At the r2SCAN with semicore states level, a Zn atom (bonded to 5 O at 1.91 to 2.41 Å) in low-density amorphous InGaZnO4 (5.53 g/cm³) (defect-free quenched configuration #1) (remark: such values missed their lab check; a learned potential made the glass) shows a zinc-67 quadrupolar coupling C_Q of -19.2 MHz.